crystal	space group	theory	remark	electron effective mass [m_e]
BaSnHf2O6	Pmm2	vdW-DF-cx	doubtful	0.88
C4Cl2F6Te	C2/c	AM05	-	3.80